First-principles data

Compound, Symmetry, System, Method, Remark, Result
CoPt2, "I4/mmm, no. 139", "(110) surface, thickness t = 9.6 Å", HSE03, -, work function Φ 5.1 eV
SrCuInS3, "P2_1/m, no. 11", "(001) surface, thickness t = 8.1 Å", HSE06 hybrid DFT, -, IP 5.5 eV
CaTi2Ga4, "I4/mmm, no. 139", "(100) surface, thickness t = 3.4 Å", HSE06 hybrid DFT, doubtful, density of states within about 0.2 eV of the Fermi energy 0.805 states/eV per atom
LaScGa2, "P4/mmm, no. 123", "Li incorporated on the Ga sublattice, 12.5% Li doping", r2SCAN meta-GGA, -, density of states within about 0.4 eV of the Fermi energy 0.580 states/eV per atom
MgLa2Au3Ga4, "P-4m2, no. 115", "neutral interstitial Mg, supercell size: 30 atoms", r²SCAN+SOC, -, density of states within about 0.4 eV of the Fermi energy 0.395 states/eV per atom
LuPO4, I41/a, "(001) surface, 13.7 Å film", WC, -, electron affinity 2.0 eV
La2Ru2Ir2As3P, "C2, no. 5", -, rVV10+SOC, -, density of states within about 0.4 eV of the Fermi energy 0.588 states/eV per atom
LuCuSi, "P6_3/mmc, no. 194", -, HSE06 hybrid DFT, -, density of states within about 0.2 eV of the Fermi energy 0.253 states/eV per atom